[r²SCAN+rVV10] ordered AlP0.6Sb0.4(100) surface in Imm2, #44, film thickness 6.1 Å: valence band maximum below the vacuum level = 5.42 eV
[r²SCAN] BeZn2Se2Te(11-20) surface in P3m1, #156, film thickness 6.0 Å: valence band maximum below the vacuum level = 5.89 eV
[HSE06] InGa2As3(100) surface in C2, #5, film thickness 18.4 Å: valence band maximum below the vacuum level = 5.23 eV
[HSE06] ordered Ga0.2Al0.8N(100) surface in I-4, #82, film thickness 7.0 Å: valence band maximum below the vacuum level = 6.47 eV
[HLE17] KTlCl4(101) surface in I4_1/a, #88, film thickness 12.6 Å: valence band maximum below the vacuum level = 8.85 eV
[MS0] PoBiBr in P3m1, #156, free-standing 2D crystal, 2 monolayers (remark: doubtful): valence band maximum below the vacuum level = 4.24 eV
[r²SCAN+D3(BJ)-ATM] ordered In0.5Ga0.5F3(11-20) surface in R-3, #148, film thickness 12.9 Å: valence band maximum below the vacuum level = 10.09 eV
[HISS] BaTiO3(001) surface in C2/c, #15, film thickness 8.9 Å: valence band maximum below the vacuum level = 7.10 eV
[PBEsol] CdZn4S3Se2(100) surface in I-4m2, #119, film thickness 3.9 Å: valence band maximum below the vacuum level = 5.47 eV
[N12] Mg2CdHgSe4(11-20) surface in P3m1, #156, film thickness 6.4 Å: valence band maximum below the vacuum level = 5.53 eV
[LDA] CuCd2GaS4 in Cm, (010) surface, 7.8 Å film: valence band maximum below the vacuum level = 5.36 eV
[HSE06] InAl3PAs3 in P3m1, (11-20) surface, 8.1 Å film: valence band maximum below the vacuum level = 5.83 eV